Computed values

CsTlHfCl$_{6}$ in P$\bar{3}$1c, trigonal
functional: r²SCAN+rVV10
occupation n_3p per Cl atom: 5.5
occupied Cl 3p band center relative to the valence band maximum: -1.52 eV

CaNiAuSi$_{2}$ in I$\bar{4}$m2, tetragonal
functional: r²SCAN
occupation n_3d per Ni atom: 9.0
mean energy of the filled nickel 3d states measured from the Fermi level: -1.85 eV
occupation n_5d per Au atom: 9.6
mean energy of the filled gold 5d states measured from the Fermi level: -6.05 eV
occupation n_3p per Si atom: 3.4
mean energy of the filled silicon 3p states measured from the Fermi level: -3.64 eV